First-principles data

* clean Si(111)-(2×2) adatom–rest-atom surface, surface Si atom (bonded to H and 3 Si; 1.1 Å below the adsorbate-free surface's top heavy atom) beside reacted HBr (split into Br (on Si) and H (on Si)), surface concentration Γ = 0.65 nm⁻²: r2SCAN+rVV10 (remark: the real surface's full reconstruction is left out; other products may be lower) internuclear distance of the silicon-hydrogen bond 1.49 Å, internuclear distance of the silicon-silicon bond 2.34 Å